{"formula": "aqueous [Ce(SO4)(OH)(H2O)7]⁺ ion", "case": "tricapped trigonal prismatic, singlet, ligand bound by 1 sulfuryl O; ligand, in any protonation state: sulfate", "xc": "B3LYP-D4/C-PCM with 12 explicit outer waters", "average Ce–O bond length to the ligand's sulfuryl O atoms [angstrom]": 2.305, "mean Ce–OH bond distance [angstrom]": 2.129, "average Ce–OH₂ bond length [angstrom]": 2.541, "number of hydrogen bonds donated to outer-sphere water molecules": 12, "total number of HBs accepted from the outer solvating waters": 7}